First-principles data

Within r²SCAN, the (1 0 0) face of La₂Cu₂Al [C2/c, no. 15] is found to have an electron work function of 2.43 eV.